DFT results

According to HSE06-D3(BJ)//r²SCAN+rVV10, the reaction O-Si(nPr)(OMe)2* + H2O → O-Si(nPr)(OH)(OMe)* + MeOH (co-reactant's ligand exchange; following O-H* + Si(nPr)(OMe)3 → O-Si(nPr)(OMe)2* + MeOH; the grafted Si is bonded to one O of the surface) on amorphous SiO₂ with 4.1 OH groups per square nanometer (cell cross-section 1.45 nm² parallel to the surface) (remark: r2SCAN+rVV10 missed its lab check on barriers; one patch of a glass that a learned potential made) has a forward reaction barrier from the adsorbed state of 1.04 eV, a ΔE_TS with reactants at infinite separation as reference of 0.70 eV, a reverse activation energy from the adsorbed products of 0.89 eV and a maximum uphill energy along the full pathway through desorption, from any state to any later one of 1.04 eV. At the HSE06-D3(BJ)//r²SCAN+rVV10 level, the reaction Si3H8(g) + H* → Si2H5* + SiH4(g) (exchange with a surface group; the molecule's Si atom gives one of its own H atoms to the leaving group, and takes the surface's) at a surface Si atom on Si(001)-(2×1)-H surface (cell cross-section 2.36 nm² parallel to the surface) (remark: not checked against measurements) shows a forward reaction barrier from the adsorbed state of 1.60 eV, a ΔE_TS with reactants at infinite separation as reference of 0.94 eV, a reverse activation energy from the adsorbed products of 1.72 eV and a maximum uphill energy along the full pathway through desorption, from any state to any later one of 1.60 eV.